Computed values

## Mo(110) (clean surface), surface Mo atom (bonded to 10 Mo, and to 2 C and Ru of the adsorbate; 0.1 Å below the adsorbate-free surface's top heavy atom) beside the adsorbed product of the step Ru(dmbd)(CO)3 → Ru(dmbd)(CO)2* + CO* (dmbd = 2,3-dimethylbutadiene), coverage 0.89 per nm²
PBEsol ΔSCF on r²SCAN+rVV10 geometries results
remark: its lab check passed, but had no case like this; the product may have lower forms
Mo 3d5/2 core-electron binding energy (CEBE) from EF on a scale anchored to one measured line: 227.46 eV
ΔEB(Mo 3d5/2) relative to the substrate line: -0.44 eV